Formula; System; Theory; Remark; Stable charge with the Fermi level at the VBM of 4H-SiC [e]; Stable charge with the Fermi level at the CBM of 4H-SiC [e]
near-interface C dangling bond backed by three Si, SiO2 on 4H-SiC(11-20); depth 0.9 Å in 4H-SiC, interface 1; TASK; "one site in one model; shallow levels aren't counted"; 0.00; -1